[DFT-r2SCAN] Sr₂Zn₂In (space group No. 65): volume per atom = 28.1 A^3/atom
[r2SCAN+rVV10] CuPdTe₃ (space group No. 11): volume per atom = 25.2 A^3/atom